Calculated properties

compound  symmetry  system  theory  remark  formation energy [eV/atom]
ZrTiTe4  P2/m  sheet, 1 layer  DFT (LDA)  doubtful: it includes the strain energy of another functional's geometry  -0.70